{"compound": "amorphous SiO2 with 1.4 free OH per nm²", "system": "reaction Si* + WCl6(g) → [1 W in Si's place, with 2 Cl adsorbed]* + SiCl4(g) at a top Si atom (originally bonded to 4 O), 1.45 nm² cell", "method": "RPBE//r2SCAN+rVV10", "remark": "not checked against measurements; a state may be metastable; another Si also takes a fifth neighbour, which the equation doesn't show; one patch of a glass that a learned potential made; the site is in a strained three-membered ring; the surface is metastable, as it has a lower form", "reaction energy of the conversion [eV]": -0.73}